[PBEsol] H-capped (001) face of silicon with 2×1 periodicity, band of the Si-H stretch of SiH2 bonded to two Si (the higher in wavenumber of 2 such; one mode per cell) at the reacting site before the step H* + H* → H2(g) (with one atom from each of two neighbouring top atoms that aren't dimerised (SiH-H and GeH-H); each site atom also has an outer H), computational cell 2.4 nm² in area: harmonic frequency ω = 2120 cm^-1